First-principles data

Calculations on a Zr atom (in C5H5Zr; bonded to 5 C, and to 3 O of the surface) of the adsorbed product of the step O-H* + (O)2Zr(C5H5)(NMe2)* → (O)3Zr(C5H5)* + HNMe2 (earlier: ZrCp(NMe2)3 binds at O-H and loses NMe2 as HNMe2, then the grafted group loses NMe2 as HNMe2 to another O-H) on (-111)-oriented monoclinic ZrO2 after surface hydroxylation (4.5 × 10¹⁴ OH/cm² in bridging sites) (coverage 0.75 per nm²) with PBEsol ΔSCF on r2SCAN+rVV10 geometries (remark: its lab check passed, but had no case like this; the product may have lower forms; less sure for a transition metal in a compound) yield a Zr 3d5/2 binding energy shift relative to the substrate peak of -0.18 eV.